Simulation summary

[r²SCAN+rVV10] Ta2Nb2Ru in I4/mmm, (110) surface, 9.0 Å film: calculated band gap = 0.0 eV
[HSE12s] Nb5Mo4Cu in P4/mmm, (101) surface, 9.4 Å film: calculated band gap = 0.0 eV
[HSE12] pyroxene SrCoGe₂O₆: calculated band gap = 4.3 eV
[r²SCAN] V₃Mo in Fm3̄m: calculated band gap = 0.0 eV